## gaseous TeHF
PBE0-D3(BJ) results
Te-H distance (centre to ligand): 1.663 Å
Te-F distance (centre to ligand): 1.909 Å
intrinsic atomic orbital charge on the central Te: 0.58 e
Bader charge on the central Te: 0.89 e

## gaseous TeHCl⁺, doublet, cation of: chlorohydridotellurium
ωB97X-D3(BJ) results
Te-H distance: 1.662 Å
Te-Cl distance: 2.231 Å
Cl-Te-H angle: 95 degrees

## gaseous TeHMe⁺, doublet, cation of: hydrido(methyl)tellurium
ωB97X-D3(BJ) results
Te-H distance (center to ligand): 1.656 Å
Te-C distance: 2.104 Å
C-Te-H angle: 95 degrees

## gaseous TeH(NHMe), name: hydrido(methylamido)tellurium
ωB97X-D3(BJ) results
Te-H distance (center to ligand): 1.667 Å
Te-N distance: 2.004 Å
H-Te-N angle: 98 degrees

## gaseous TeH(OEt)⁺, doublet, cation of: ethoxohydridotellurium
ωB97X-D3(BJ) results
Te-H distance (center to ligand): 1.665 Å
Te-O distance: 1.867 Å
H-Te-O angle: 97 degrees

## gaseous TeH(NHtBu)
PBE0-D3(BJ) results
Te-H distance (centre to ligand): 1.675 Å
Te-N distance (centre to ligand): 2.014 Å
intrinsic atomic orbital charge on the central Te: 0.32 e
Bader charge on the central Te: 0.66 e

## gaseous TeH(hmds), hmds: bis(trimethylsilyl)amido
PBE0-D3(BJ) results
Te-H distance (centre to ligand): 1.671 Å
Te-N distance (centre to ligand): 2.028 Å
intrinsic atomic orbital charge on the central Te: 0.35 e
Bader charge on the central Te: 0.69 e

## gaseous TeHPh, name: hydrido(phenyl)tellurium
ωB97X-D3(BJ) results
Te-H distance (center to ligand): 1.655 Å
Te-C distance (center to ligand): 2.103 Å
C-Te-H angle: 94 degrees